bare Rh(111) surface, surface Rh atom (bonded to 9 Rh, and to Cl of the adsorbate; level with the adsorbate-free surface's top heavy atom; one of 6 alike) beside reacted InCl3 (split into ClIn (on Rh) and 2 × Cl (on Rh)), coverage 1.01 per nm²; r²SCAN+rVV10 (remark: other products may be lower); lower end of the Rh–Rh bond-length range: 2.62 angstrom; maximum bond distance r_max(Rh–Rh): 2.75 angstrom; bond length between surface Rh and adsorbate Cl: 2.42 angstrom